Within r²SCAN, SrCO₃ in R3m, #160 is found to have an optical dielectric constant of 2.72, a minimum optical phonon frequency at q = 0 of 141 1/cm, a highest optical phonon frequency for q → 0 including the nonanalytic term of 1562 1/cm and a mean infrared-active phonon frequency of 184 1/cm.
Within r²SCAN, Mg(SCN)₂ in C2/m, #12 is found to have an optical dielectric constant of 3.19.